Simulation summary

At the LAK on r2SCAN geometries level, an O atom (neighbours Zn at 1.87 Å (which has 4 O), Ga at 1.89 Å (4 O), In at 2.21 Å (6 O); 2.16 Å from the defect) at an O vacancy holding two H (charge 0; as two H on metals; the missing O was bonded to 1 In and 2 Ga; nearest metals Ga at 2.0 Å, Ga at 2.0 Å, In at 2.4 Å, Zn at 2.9 Å and Zn at 3.0 Å) in amorphous-phase InGaZnO₄ (remark: such values missed their lab check; a learned potential made the glass) shows an electric quadrupole coupling constant C_Q of the O-17 nucleus of 3.97 MHz and an EFG asymmetry parameter η of 0.17.